Task: estimate the OFR2 result for Ca2Pd3AuSi4 (#115).
Answer: density of states within about 0.4 eV of the Fermi level 0.467 states/eV per atom